First-principles data

- Ba$_{2}$In$_{3}$Ga$_{4}$Sn [C222], Zn on the Ga site (ZnGa) (site 2 of 3), 1/12 substitution: GGA-PBEsol ΔE$_{sub}$ 0.16 eV
- YZrGe, (100) film, about 8 Å thick (on the ordered crystal's own axes), with La for the outermost Y: HSE DOS within ~0.2 eV of E$_{F}$ 0.709 states/eV per atom
- Ta$_{2}$BSe$_{2}$, Te on the Se site (TeSe) in a sheet, 1/14 substitution: optB88-vdW DOS within ~0.4 eV of E$_{F}$ 0.355 states/eV per atom
- Co$_{4}$Pd$_{3}$ [Immm]: GGA-PBEsol DOS within ~0.2 eV of E$_{F}$ 0.965 states/eV per atom, spin polarization around the Fermi energy -64.34 %, modulus of rigidity (Hill average) 81.67 GPa, Hill-averaged Young's modulus 217.6 GPa, largest single-site spin moment (m$_{max}$) 1.879 Bohr magnetons, Poisson's ratio (Voigt–Reuss–Hill average) 0.332
- ordered Mg$_{0.75}$Zn$_{0.25}$Ga [Immm], (100) slab, 4.5 Å thick layer: r²SCAN+SOC (remark: doubtful) DOS within ~0.2 eV of E$_{F}$ 0.484 states/eV per atom
- NiTi$_{2}$O$_{5}$ [Cmcm]: AM05 largest single-site spin moment (m$_{max}$) 1.494 Bohr magnetons
- CsAu$_{2}$P [Cmcm], (110) slab, 8.7 Å thick layer: HSE specific surface energy 0.49 J m-2
- Fr$_{2}$NaFeCl$_{6}$ [Fm-3m], neutral native Fe interstitial (Fe$_\text{i}$), 30-atom simulation cell: HSE (remark: doubtful) calculated widest band gap in the vicinity of the Fermi level 1.666 eV
- Sc2PtPd [P4/mmm], neutral Pd vacancy, 32-atom cell: r²SCAN average outward relaxation of the first-neighbor shell around the defect -0.043 Å, largest host-atom relaxation distance 0.043 Å
- Ru$_{2}$Al$_{3}$ [I4/mmm], Cd on the Ru site (CdRu), 1/10 substitution: HSE DOS within ~0.4 eV of E$_{F}$ 0.176 states/eV per atom
- ordered Mg$_{0.5}$Cd$_{0.25}$Zn$_{0.25}$S [Cm], (010) slab, 4.0 Å thick layer: r²SCAN calculated bandgap energy 3.61 eV
- ordered Mg$_{0.25}$Cd$_{0.625}$Hg$_{0.125}$Te [Cm]: WC (remark: doubtful: it includes the strain energy of another functional's geometry) ΔH$_{f}$ -0.45 eV/atom